formula & space group & system & theory & remark & result \\
\hline
zinc-blende SiGe & F-43m & B on Ge's site next to P on Si's site, an ordered alloy, charge 0, C3v symmetry, local vibrational mode: the 5th highest of 5, in a phonon gap & r2SCAN meta-GGA & its lab check passed, but had no case like this & harmonic vibrational frequency 272 cm⁻¹; harmonic vibrational frequency with the defect's ¹¹B replaced by ¹⁰B 273 cm⁻¹ \\
bare Ir(111) surface & - & band of the in-plane vibration of H bonded to three Ir (the higher in wavenumber of 2 such; one mode per cell) at the reacting site after the step Ru(EtCp)2 → C14H17Ru* + H* (Ru(EtCp)2 dissociates at a C-H bond of an ethyl's CH3), 1.0 nm² cell & GGA-PBEsol & such values missed their lab check in r2SCAN+rVV10; the product may have lower forms & harmonic frequency 734 cm⁻¹ \\
α-cristobalite SiO$_2$(101) surface with 4.9 single silanol groups per nm² & - & band of the Si-O stretch of O bonded to Hf and Si (mixed with the Hf-O stretch of O bonded to Hf and Si; one mode per cell) at the reacting site after the step O-Hf(C5H5)(NMe2)2* → O-HfH(C5H5)(NMe2)* + MeN=CH2 (earlier: HfCp(NMe2)3 binds at O-H and loses NMe2 as HNMe2), 1.6 nm² cell & rev-vdW-DF2 & such values missed their lab check in r2SCAN+rVV10; the product may have lower forms & harmonic frequency 1015 cm⁻¹ \\
(2×2)-O/Ru(0001), 0.25 ML in hcp hollow sites & - & gain peak (mostly the antisymmetric C-H stretch of CH3 bonded to N; the higher in wavenumber of 2 such) in the infrared difference spectrum (after less before, reacting groups only, field normal to the surface, 20 cm-1 line width) of the step Hf(NMe2)4 → Hf(NMe2)3* + NMe2*, 1.0 nm² cell & r2SCAN+rVV10 & such values missed their lab check in r2SCAN+rVV10; the product may have lower forms & harmonic frequency 3076 cm⁻¹ \\
bare Mo(110) surface & - & band of the rock of CH3 bonded to three Mo (the higher in wavenumber of 2 such; one mode per cell) at the reacting site after the step AlMe3 → AlMe2* + Me*, 1.1 nm² cell & r2SCAN+rVV10 & such values missed their lab check in r2SCAN+rVV10; the product may have lower forms & harmonic frequency 586 cm⁻¹; harmonic vibrational frequency upon H-to-D isotopic substitution 438 cm⁻¹ \\
AlN(10$\bar{1}$0) with 1 ML NH$_2$ atop surface Al and 1 ML H atop surface N (one per site) & - & band of the rock of NH2 bonded to Hf (the lower in wavenumber of 2 such; 2 modes per cell) at the reacting site before the step N-H* + N-Hf(NH2)3* → (N)2Hf(NH2)2* + NH3 (earlier: HfCl4 binds at N-H and loses Cl as HCl, then NH3 replaces the grafted group's Cl with NH2, releasing HCl (three times)), 0.9 nm² cell & r2SCAN+rVV10 & less sure, as it couples to atoms that were held & intensity-weighted average harmonic wavenumber 503 cm⁻¹ \\
hydroxylated (0001) surface of hexagonal La$_2$O$_3$ with 10.0 OH groups per square nanometer & - & band of the antisymmetric La-O stretch of O bonded to Hf and three La (mixed with the Hf-O stretch of OH bonded to Hf and two La; skeletal bend at La bonded to eight O; one mode per cell) at the reacting site before the step O-HfCl3* + H2O → O-HfCl2(OH)* + HCl (earlier: HfCl4 binds at O-H and loses Cl as HCl), 1.2 nm² cell & GGA-PBEsol & such values missed their lab check in r2SCAN+rVV10; one of several forms of this termination & harmonic frequency 409 cm⁻¹ \\
β-Si$_3$N$_4$(0001) with surface densities of 6.0 nm⁻² for NH$_2$ and 6.0 nm⁻² for NH & - & band of the symmetric N-H stretch of weakly hydrogen-bonded NH2 bonded to Si (one mode per cell) at the reacting site after the step N-H* + Si(nPr)(OMe)3 → N-Si(nPr)(OMe)2* + MeOH, 1.5 nm² cell & r2SCAN+rVV10 & such values missed their lab check in r2SCAN+rVV10; the product may have lower forms & harmonic frequency 3484 cm⁻¹; harmonic vibrational frequency upon H-to-D isotopic substitution 2518 cm⁻¹ \\
AlAs (aluminum arsenide) & - & pair made of a C-on-As substitution and a Te-on-As substitution, charge 0, Cs symmetry, local vibrational mode: the 5th highest of 13 found about its light atoms, mostly of atoms other than the defect's C, in a phonon gap & r2SCAN meta-GGA & its lab check passed, but had no case like this; further local modes may be missing & harmonic vibrational frequency 317 cm⁻¹ \\
TiN(111):O (full layer at next-N sites) with H on 1 in 3 O & - & band of the O-H stretch of hydrogen-bonded OH bonded to three Ti (the lower in wavenumber of 2 such; one mode per cell) at the reacting site after the step O-H* + MoO2Cl2 → O-MoO2Cl* + HCl, 0.9 nm² cell & r2SCAN+rVV10 & such values missed their lab check in r2SCAN+rVV10; an idealized termination; the product may have lower forms & harmonic frequency 3431 cm⁻¹; harmonic vibrational frequency upon H-to-D isotopic substitution 2499 cm⁻¹ \\
GaP (gallium phosphide) & - & P interstitial, charge -1, C2 symmetry, local vibrational mode: the 3rd highest of 4 found about its light atoms, in a phonon gap & r2SCAN meta-GGA & its lab check passed, but had no case like this & harmonic vibrational frequency 301 cm⁻¹; harmonic vibrational frequency (64-site supercell, single k-point) 296 cm⁻¹ \\
2H-tungsten diselenide & P6$_3$/mmc, #194 & pair made of a Mo-on-W substitution and a P-on-Se substitution, 2H polytype, at the measured lattice, charge -1, Cs symmetry, local vibrational mode: the highest of 4 & HSE06 hybrid DFT & - & harmonic vibrational frequency 396 cm⁻¹ \\
4H-SiC & P63mc & B on Si's site next to a vacancy of C, 4H polytype, charge 0, Cs symmetry, local vibrational mode: the highest of 2, mostly of atoms other than the defect's B, in a phonon gap & PBEsol at r2SCAN's lattice & its lab check passed, but had no case like this & harmonic vibrational frequency 703 cm⁻¹ \\
cubic yttrium oxide & Ia$\bar{3}$, #206 & pair made of an Al-on-Y substitution and a F-on-O substitution, charge 0, C1 symmetry, local vibrational mode: the highest of 2, mainly a stretch of O-Al & RPBE at r2SCAN's lattice & its lab check passed, but had no case like this; may lie within the host's longitudinal optical band & harmonic vibrational frequency 639 cm⁻¹ \\
2H-WS2 & P63/mmc & C on S's site next to Mo on W's site, 2H polytype, at the measured lattice, charge 0, Cs symmetry, local vibrational mode: the highest of 5 & GGA-PBEsol & - & harmonic vibrational frequency 658 cm⁻¹ \\
tetragonal HfSiO$_4$ (hafnium silicate) & I4$_1$/amd, #141 & pair made of a N-on-O substitution and an O vacancy, charge +2, Cs symmetry, local vibrational mode: the only one, mainly a stretch of Si-N, in a phonon gap & r2SCAN meta-GGA & its lab check passed, but had no case like this & harmonic vibrational frequency 815 cm⁻¹; localised-mode wavenumber in the harmonic approximation for ¹⁵N rather than ¹⁴N on the defect's N site 797 cm⁻¹; harmonic frequency with one ²⁸Si atom 1.76 Å from the defect's N replaced by ³⁰Si 809 cm⁻¹ \\